* amorphous mixed oxide of indium, gallium and zinc in the atomic proportions 2:1:3, In atom (bonded to 5 O; to 6 O without the defect; 2.36 Å from the defect) at an O vacancy (charge +2; the missing O was bonded to 1 In, 1 Ga and 2 Zn; nearest metals Zn at 2.1 Å, Zn at 2.3 Å, In at 2.4 Å, Ga at 2.4 Å and Zn at 3.3 Å): LAK on r2SCAN geometries (remark: such values missed their lab check, which had only other elements; a learned potential made the glass) quadrupole coupling C_Q of ¹¹⁵In 223 MHz
* one Pt adatom on monolayer WS2 stretched biaxially by 1.5%: rev-vdW-DF2 (remark: the same calculation in r2SCAN+rVV10 missed its lab check on metal adatoms) adsorption energy from the free atom (negative if bound) -2.900 eV